First-principles data

[LDA] Cd₄ZnSeTe₄ (010) surface [Cm], 4.5 Å film: computed smallest direct gap = 2.124 eV
[LDA] ScHf₂Pt₂ [P4/mbm], neutral missing platinum atom, 30-atom cell: density of states within about 0.4 eV of the Fermi level = 1.043 states/eV per atom
[r2SCAN+rVV10] YCuO₃ (010) surface [Pbcm], 6.1 Å film: ionization potential = 5.64 eV
[r2SCAN] KNa₂AsS₄ [I4̄2m], neutral missing arsenic atom, 32-atom cell: net spin moment of the cell = 1 μB, largest spin moment on one atom = 0.144 μB
[PBEsol] ordered In₀.₂₅Ga₀.₇₅Se, two-dimensional (2D) nanosheet (remark: doubtful): electron affinity = 4.08 eV
[PBEsol] Y₂CrCo₂Al [C2/m]: net moment = 0.35 μB per atom
[TM] Ag₄Fe₂Sn₂Se₇S [Pm] (remark: not the ground state): largest spin moment on one atom = 3.187 μB
[PBEsol] Hf₂Zr₃N₄ (101̄0) surface [P3̄m1], 8.3 Å film: work function = 3.68 eV
[MS0] TaW₂N₃ [P3m1], substitutional oxygen on the nitrogen site (site 3 of 6), 1 in 24 (remark: doubtful: it includes the strain energy of another functional's geometry): substitution energy = -1.60 eV
[PBEsol] Ra₂CaPtO₆ [Fm3̄m], substitutional chlorine on the oxygen site, 1 in 24 (remark: doubtful: the cell isn't fully relaxed): substitution energy = 0.93 eV
[HSE06] La2Pt2Ge3 [P21/m], Si substituting for Ge (3-fold site), 1 in 12: substitution energy = 0.04 eV
[HSE06] ordered Zr₀.₅Ti₀.₅Si₂ (010) surface [P1̄], 10.0 Å film (remark: doubtful: it includes the strain energy of another functional's geometry): surface energy = 1.80 J/m²
[HSE06] SrMgPtGa₂ (100) surface [Imm2], 6.5 Å film (remark: doubtful: it includes the strain energy of another functional's geometry): surface energy = 0.95 J/m²
[r2SCAN] Cu₂AsCl (112̄0) surface [P3m1], 5.0 Å film: ionization potential = 4.94 eV
[HSE06] AlNbO₄ [P2/c]: computed smallest direct gap = 5.016 eV
[r2SCAN] Ti10Ga6N [P-31m], Al substituting for Ga, 16.7% Al: density of states within about 0.4 eV of the Fermi level = 0.859 states/eV per atom
[LDA] Au2In2SnBi [R3m], neutral Bi-on-In antisite (4-fold site), 24-atom cell: density of states within about 0.4 eV of the Fermi level = 0.415 states/eV per atom
[r2SCAN] TiRhPdCu [Pmmm], Zr substituting for Ti, 1 in 8: density of states within about 0.4 eV of the Fermi level = 0.372 states/eV per atom
[LDA] La₄InTe₃ [I4/mmm]: density of states within about 0.4 eV of the Fermi level = 0.555 states/eV per atom
[SCAN+rVV10] gurimite (Ba₃V₂O₈), substitutional hafnium on the vanadium site, 1 in 4: net spin moment of the cell = 1 μB, largest spin moment on one atom = 0.358 μB
[HSE06] InAl4AsPSb3 [Cm]: volume = 26.9 Å³ per atom
[HSE06] KCaBiI₆ (112̄0) surface [P312], 7.9 Å film: mean distance to the nearest neighbour = 3.012 Å, distance between the film's outermost nuclei = 7.387 Å, shortest distance between two atoms = 2.899 Å
[HISS] Sr₆ZnIn [C2/m], substitutional hafnium on the strontium site (12-fold site), 1 in 24: density of states within about 0.4 eV of the Fermi level = 0.754 states/eV per atom
[HSE06] Mg₃WN₃ (001) surface [Cmcm], 8.9 Å film: density of states within about 0.2 eV of the Fermi level = 0.237 states/eV per atom
[PBEsol] PtGeSb (010) surface [P2₁/c], 12.9 Å film: surface energy = 1.19 J/m²
[r2SCAN] Zn₃Ga₂Ge₃N₈ [P4̄], neutral missing gallium atom (site 2 of 2), 32-atom cell, from the pure elements: defect formation energy = 6.79 eV
[HSE06] ordered InTe₀.₅S₀.₅ [Ima2]: volume = 30.0 Å³ per atom
[HSE06] ordered In₀.₅Al₀.₅Sb (100) surface [P4̄m2], 11.2 Å film: surface energy = 0.51 J/m²
[LDA] YScGe2O7 [C2], neutral Sc-on-Ge antisite, 33-atom cell: net spin moment of the cell = 1 μB, largest spin moment on one atom = 0.337 μB
[EV93] monoclinic ZrO₂, substitutional bismuth on the zirconium site, 1 in 16: net spin moment of the cell = 0.997 μB, largest spin moment on one atom = 0.227 μB
[r2SCAN-L] Pt₅PdTe₁₂ [C2/m], neutral missing platinum atom (site 2 of 3), 36-atom cell: density of states within about 0.4 eV of the Fermi level = 0.402 states/eV per atom
[PBEsol] Fe₄Pt [I4/m], substitutional zinc on the platinum site, 1 in 5: substitution energy = 0.34 eV